ordered AlP0.5As0.5 [P-4m2] / DFT (PBE) / Debye temperature derived from elastic moduli: 448.2 K